Within r2SCAN-D4/SMD//B3LYP-D4, the aqueous cleavage of the Si-Si bond of SiH2(SiH3)-SiH3 (a cluster model of silicon) by NH2O⁻ (3 further explicit waters, etchant at 1 mol/L, associative path) (remark: this method missed its lab check; the change with temperature is unreliable) is found to have a log10 of the per-bond transition state theory rate in s⁻¹ at 80 °C in 1 M etchant of 1.9.
the aqueous-phase F⁻ attack that cleaves the Si–N bond of the SiN_x model cluster Si(NHSiH<sub>3</sub>)F<sub>2</sub>-NHSiH<sub>3</sub> (1 M etchant, 3 more waters treated explicitly, associative channel) was studied in DLPNO-CCSD(T)/CBS//B3LYP-D4 plus ωB97M-V/SMD solvation (remark: this method missed its lab check; the change with temperature is unreliable; ωB97M-V's Si-N barriers are far below those from measured etch rates), where its log10 of the per-bond transition state theory rate in s⁻¹ at 80 °C in 1 M etchant equals 2.0.
Within r2SCAN-D4/SMD//B3LYP-D4, HF-assisted hydrolysis of the Si–N bond in the silicon nitride cluster model Si(NH<sub>2</sub>)<sub>3</sub>-N(SiH<sub>3</sub>)<sub>2</sub> in aqueous solution (1 M etchant, 3 more waters treated explicitly, associative channel) (remark: this method missed its lab check; the change with temperature is unreliable; probably overstates the barrier, as another protonated group would leave first; ωB97M-V's Si-N barriers are far below those from measured etch rates) is found to have a log10 of the per-bond transition state theory rate in s⁻¹ at 80 °C in 1 M etchant of 0.4.
Within ωB97M-V/C-PCM//B3LYP-D4, aqueous-phase scission of the germanium–silicon bond in Ge(SiH<sub>3</sub>)<sub>2</sub>(OH)-SiH<sub>3</sub> (a molecular model for SiGe) by the HF<sub>2</sub>⁻ ion (3 extra explicit H2O, [etchant] = 1 M, direct route, no adduct) (remark: this method missed its lab check; the change with temperature is unreliable; a structure keeps a stray imaginary mode; ωB97M-V's barriers for Ge and SiGe are far above those from measured etch rates) is found to have a log10 of the per-bond transition state theory rate in s⁻¹ at 80 °C in 1 M etchant of -12.1.
Within ωB97M-V/C-PCM//B3LYP-D4, the aqueous cleavage of the Si-O bond of Si(OSi(OH)3)2(OH)-OSi(OH)3 (a cluster model of SiO2) by water (associative mechanism, in pure water, 3 extra water molecules treated explicitly) (remark: this method missed its lab check; the change with temperature is unreliable) is found to have a decadic logarithm of the Eyring–Polanyi rate per bond in s⁻¹ at 80 °C in neat water of -1.3 and a decadic logarithm of the Eyring–Polanyi rate per bond in s⁻¹ at 160 °C in neat water of -0.7.
the splitting of the Ge-Ge bond by aqueous F⁻ in the GeH(GeH<sub>3</sub>)F-GeH<sub>3</sub> cluster representing germanium (1 M etchant, 3 more waters treated explicitly, associative channel) was studied in PBE0-D3(BJ)/SMD//B3LYP-D4 (remark: this method missed its lab check; the change with temperature is unreliable; ωB97M-V's barriers for Ge and SiGe are far above those from measured etch rates), where its log10 of the per-bond transition state theory rate in s⁻¹ at 80 °C in 1 M etchant equals -8.0.
the aqueous oxidation of the Si-Si bond of SiH2(OH)-SiH2BH3⁻ (a cluster model of boron-doped silicon) by peracetic acid (multistep oxidation in 1 M etchant with 3 extra explicit solvent waters) was studied in r2SCAN-D4/SMD//B3LYP-D4 (remark: this method missed its lab check; the change with temperature is unreliable), where its log10 of the per-bond transition state theory rate in s⁻¹ at 80 °C in 1 M etchant equals -1.1.
Within LC-ωPBE-D3(BJ)/SMD//B3LYP-D4, Y–O bond cleavage in YCl<sub>2</sub>(H<sub>2</sub>O)-OY(OH)<sub>2</sub>(H<sub>2</sub>O) (a cluster model of Y<sub>2</sub>O<sub>3</sub>) by HCl in aqueous solution (1 M pre-complexed etchant, +3 explicit H2O, new metal-ligand bond forms first) (remark: this method missed its lab check; the change with temperature is unreliable; the metal has fewer neighbors than in many solids, so may react far more easily than its film; the metal may hold too few waters; ωB97M-V's barriers on metals are below measured ones; forms with a further bridge, which can be much lower, were left out) is found to have a lg(k/s⁻¹) per bond from Eyring theory at 80 °C and c(preassociated etchant) = 1 mol/L of 3.0.
Within LC-ωPBE-D3(BJ)/SMD//B3LYP-D4, the aqueous cleavage of the Y-O bond of Y(OH)2(H2O)-OSi(OH)3 (a cluster model of a silicate of Y) by HF with H3O⁺ (3 further explicit waters, etchant at 1 mol/L, its parts already together, a path on which the metal first binds the new group) (remark: this method missed its lab check; the change with temperature is unreliable; the metal has fewer neighbors than in many solids, so may react far more easily than its film; the metal may hold too few waters; ωB97M-V's barriers on metals are below measured ones; forms with a further bridge, which can be much lower, were left out) is found to have a lg(k/s⁻¹) per bond from Eyring theory at 80 °C and c(preassociated etchant) = 1 mol/L of 6.3.
the ethylenediamine-assisted reaction SiF<sub>3</sub>-OSiH<sub>3</sub> + H2O (aq, Si-O cleavage, SiO<sub>2</sub> cluster model) (1 M etchant, 3 more waters treated explicitly, associative channel) was studied in ωB97M-V/C-PCM//B3LYP-D4 (remark: this method missed its lab check; the change with temperature is unreliable; another path, with a much lower barrier, may be taken instead), where its log10 of the per-bond transition state theory rate in s⁻¹ at 80 °C in 1 M etchant equals 6.2.
Within LC-ωPBE-D3(BJ)/SMD//B3LYP-D4, Si–N hydrolysis (cluster: Si(CH<sub>2</sub>SiH<sub>3</sub>)(OH)<sub>2</sub>-NHSiH<sub>3</sub>, model for: SiCN, reagent and solvent: water) (microsolvated by 3 additional waters, in pure water, direct adduct-free channel) (remark: this method missed its lab check; the change with temperature is unreliable; ωB97M-V's Si-N barriers are far below those from measured etch rates) is found to have a decadic logarithm of the Eyring–Polanyi rate per bond in s⁻¹ at 80 °C in neat water of -2.7 and a decadic logarithm of the Eyring–Polanyi rate per bond in s⁻¹ at 160 °C in neat water of -1.5.
Within LC-ωPBE-D3(BJ)/SMD//B3LYP-D4, the aqueous cleavage of the Si-O bond of Si((CH2)3NH2)(OH)2-OSiH3 (a cluster model of a low-k film or a silane's monolayer) by water (associative mechanism, in pure water, 3 extra water molecules treated explicitly) (remark: this method missed its lab check; the change with temperature is unreliable) is found to have a decadic logarithm of the Eyring–Polanyi rate per bond in s⁻¹ at 80 °C in neat water of 1.0 and a decadic logarithm of the Eyring–Polanyi rate per bond in s⁻¹ at 160 °C in neat water of 1.5.
the aqueous oxidation of the Si-Si bond of SiH(OH)-SiH2 in the ring SiH(OH)(SiH2)4 (a cluster model of amorphous silicon) by H2O2 (multistep oxidation in 1 M etchant with 3 extra explicit solvent waters) was studied in PBE0-D3(BJ)/SMD//B3LYP-D4 (remark: this method missed its lab check; the change with temperature is unreliable), where its log10 of the per-bond transition state theory rate in s⁻¹ at 80 °C in 1 M etchant equals 0.6.
Within LC-ωPBE-D3(BJ)/SMD//B3LYP-D4, P–O bond cleavage in PO(OH)<sub>2</sub>-OPO(OH)<sub>2</sub> (a cluster model of phosphosilicate glass) by OH⁻ in aqueous solution (reactants plus 3 explicit H2O, etchant conc. 1 M, dissociative mechanism) (remark: this method missed its lab check; the change with temperature is unreliable) is found to have a log10 of the per-bond transition state theory rate in s⁻¹ at 80 °C in 1 M etchant of -5.5.
Within PBE0-D3(BJ)/SMD//B3LYP-D4, Ga–N bond cleavage in GaCl<sub>2</sub>(H<sub>2</sub>O)-NH<sub>2</sub> (a cluster model of GaN) by HBr in aqueous solution (1 M pre-complexed etchant, +3 explicit H2O, new metal-ligand bond forms first) (remark: this method missed its lab check; the change with temperature is unreliable; the metal has fewer neighbors than in many solids, so may react far more easily than its film; the metal may hold too few waters; ωB97M-V's barriers on metals are below measured ones) is found to have a lg(k/s⁻¹) per bond from Eyring theory at 80 °C and c(preassociated etchant) = 1 mol/L of 5.0.
the aqueous cleavage of the Si-C bond of Si(OH)3-CH2SiH3 (a cluster model of SiC or SiCO) by water (helped by NH3) (3 further explicit waters, etchant at 1 mol/L, associative path) was studied in ωB97M-V/C-PCM//B3LYP-D4 (remark: this method missed its lab check; the change with temperature is unreliable), where its log10 of the per-bond transition state theory rate in s⁻¹ at 80 °C in 1 M etchant equals -8.8.